First-principles data

P diffusion along the Ir Σ5(001) twist GB (fcc) by RPBE (remark: the same calculation in r2SCAN missed its lab check) -> energy of the substitutional P above the most stable state of P there 0.00 eV, energy of the pair of substitutional P and a vacancy on Ir sites above the most stable state of P there 0.58 eV, energy of the P interstitial or interstitialcy above the most stable state of P there 0.28 eV